Calculated properties

1. solid Bi(O2CCF3)3, molecules joined by long bonds, space group P21/c, 4 formula units per primitive cell: rev-vdW-DF2 (remark: this method missed its lab check on differences between like compounds; probably too high, as the crystal has no thermal expansion or disorder; a very soft mode may overstate the entropy and pressure) entropy of sublimation at 298 K and 1 bar 256 J/(mol K)
2. solid Ru(C17H29)(CO)2H (C17H29 has SMILES CC(C)c1c[c-](C(C)C)c(C(C)C)c1C(C)C), ordered model of a disordered molecular solid, C2/c symmetry, primitive-cell Z = 4: rev-vdW-DF2 (remark: this method missed its lab check on differences between like compounds; probably too high, as the crystal has no thermal expansion or disorder) entropy of sublimation at 298 K and 1 bar 238 J/(mol K)